First-principles data

Y2GaSnGe (P21/m), neutral Ga vacancy, 30-atom cell by DFT-HSE06 -> density of states within about 0.4 eV of the Fermi level 0.407 states/eV per atom
CuAu2 (P-62m), neutral copper vacancy (site 2 of 2), 27-atom simulation cell by DFT-HSE06 -> density of states within about 0.4 eV of the Fermi level 0.250 states/eV per atom
ZrTi2N (Cmmm) by DFT-r2SCAN -> density of states within about 0.4 eV of the Fermi level 0.551 states/eV per atom
Rh9IrTi2 (P4/mmm) by r2SCAN+SOC -> density of states within about 0.4 eV of the Fermi level 0.847 states/eV per atom
Ti3AlC2 (P63/mmc), Sb substituting for Ti (3-fold site), 1 in 24 by optPBE-vdW -> density of states within about 0.4 eV of the Fermi level 0.348 states/eV per atom
In5CoYb (P4/mmm), neutral indium vacancy (12-fold site), 28-atom simulation cell by DFT-r2SCAN (remark: doubtful: the average over energy may be far from the value at the Fermi level itself, and can even change the other way) -> density of states within about 0.4 eV of the Fermi level 1.493 states/eV per atom
Pd3Te4 (C2/m) by r2SCAN+D3(BJ) -> density of states within about 0.4 eV of the Fermi level 0.409 states/eV per atom
Ni4Pt3Co2 (C2/m), neutral antisite cobalt on the platinum sublattice (next to 4 Co, 6 Ni and 2 Pt), 36-atom simulation cell by GAM -> density of states within about 0.4 eV of the Fermi level 1.147 states/eV per atom, spin polarisation near the Fermi level -73.77 %, net spin moment of the cell 33.62 μB, largest spin moment on one atom 2.029 μB
Co2Pt2SiGe (P4mm) by r2SCAN+rVV10 -> density of states within about 0.4 eV of the Fermi level 0.558 states/eV per atom, spin polarisation near the Fermi level -66.73 %, largest spin moment on one atom 0.983 μB
Ti2Ge (P31m), Si substituting for Ge (site 1 of 2), 1 in 9 by DFT-r2SCAN -> density of states within about 0.4 eV of the Fermi level 0.647 states/eV per atom
TiWCoPt (Pmmm) by DFT (LDA) -> density of states within about 0.4 eV of the Fermi level 0.913 states/eV per atom
Si8CGe7 (Cm) by GFN1-xTB (tight binding) -> density of states within about 0.4 eV of the Fermi level 0.118 states/eV per atom
Cu4Au2Pt (I4/mmm), aluminum substituting for platinum, substitution level 1/4 by WC -> density of states within about 0.4 eV of the Fermi level 0.325 states/eV per atom
L12 Rh3Ti, lutetium substituting for titanium, x_Lu = 25% by TM -> density of states within about 0.4 eV of the Fermi level 0.925 states/eV per atom
NbHf4C2N3 (I4mm), neutral niobium vacancy, 50-atom simulation cell by MS-B86bl -> density of states within about 0.4 eV of the Fermi level 0.242 states/eV per atom
InBi (P4/nmm), P substituting for In, 1 in 16 by DFT-r2SCAN -> density of states within about 0.4 eV of the Fermi level 0.337 states/eV per atom
1T-TaS2 (P-3m1), antimony substituting for tantalum, substitution level 1/9 by DFT (LDA) -> density of states within about 0.4 eV of the Fermi level 0.408 states/eV per atom
Ca2Y2Au3 (R-3m), neutral Ca vacancy, 28-atom cell by DFT-r2SCAN -> density of states within about 0.4 eV of the Fermi level 0.749 states/eV per atom
Ta5Si3 (Fmmm), Au substituting for Ta (site 1 of 3), 1 in 20 by HSEsol -> density of states within about 0.4 eV of the Fermi level 0.314 states/eV per atom
Mg3Ni2In2 (R-3m) by AM05 -> density of states within about 0.4 eV of the Fermi level 0.366 states/eV per atom
2H-NbS2, rhodium substituting for niobium, substitution level 1/8 by rVV10 -> density of states within about 0.4 eV of the Fermi level 0.461 states/eV per atom
Zn2Pt7 (P-31m) by MS2 -> density of states within about 0.4 eV of the Fermi level 0.710 states/eV per atom
Ni2Ge (P6_3/mmc), chromium substituting for germanium, substitution level 1/12 by DFT-HSE06 (remark: doubtful: the cells may be in different spin or electronic states, so their differences needn't come from the stated change) -> density of states within about 0.4 eV of the Fermi level 0.291 states/eV per atom, net spin moment of the cell 11.6 μB
Y6Ga2O (Fm-3m) by DFT-PBEsol -> density of states within about 0.4 eV of the Fermi level 0.847 states/eV per atom